Compound; Case; Method; Remark; Result
α-cristobalite SiO2(101) with 4.9 single silanols per nm²; "band of the symmetric N-C stretch of CH3 bonded to N (mixed with the rock of CH3 bonded to N; 2 modes per cell) at the reacting site after the step O-H* + HfCp(NMe2)3 → O-Hf(C5H5)(NMe2)2* + HNMe2, 1.6 nm² cell"; r2SCAN+rVV10; the product may have lower forms; "mean length of the bonds involved in the stretch 1.458 Å; interatomic force constant along the bond axis, from the Cartesian Hessian 19.3 eV/Å²; band composition (share of the assigned motion) 52 %"
otherwise H-saturated Si(110) surface; band of the antisymmetric Si-H stretch of SiH3 bonded to Si (one mode per cell) at the reacting site after the step Si2H6(g) → Si2H5* + H* (at two bonded surface atoms (bare Ge and bare Ge)), 1.3 nm² supercell; r2SCAN+rVV10; the product may have lower forms; "mean length of the bonds involved in the stretch 1.483 Å; interatomic force constant along the bond axis, from the Cartesian Hessian 16.9 eV/Å²"
β-Si3N4(0001) with NH2 and NH coverages of 6.0 and 6.0 nm⁻²; "band of the Si-N stretch of NH2 bonded to Si (mixed with the motion of the slab's own bonds; one mode per cell) at the reacting site after the step N-H* + HfCp(NMe2)3 → N-Hf(C5H5)(NMe2)2* + HNMe2, 1.5 nm² supercell"; rev-vdW-DF2; the product may have lower forms; mean length of the bonds involved in the stretch 1.733 Å